Computed values

* Fe$_{3}$F$_{8}$·2H$_{2}$O (P$\bar{1}$): r²SCAN+U mean atoms-in-molecules (AIM) charge on Fe 1.99 e, mean atoms-in-molecules (AIM) charge on O -1.24 e, mean atoms-in-molecules (AIM) charge on H 0.64 e, mean atoms-in-molecules (AIM) charge on F -0.75 e
* barium tin phosphide Ba$_{3}$SnP$_{4}$ (Pnma): r²SCAN+rVV10 electron effective mass along b 0.32 m_0, electron effective mass along the a axis 0.76 m_0, effective mass of electrons along the crystallographic c axis 3.8 m_0
* strontium niobium oxide Sr$_{4}$Nb$_{2}$O$_{9}$ (P$\bar{1}$): r²SCAN splitting of the top two valence bands 0.02 eV
* Nb-Mn-Ru compound NbMn$_{4}$Ru (F$\bar{4}$3m): r²SCAN net magnetization 0.00 μB per atom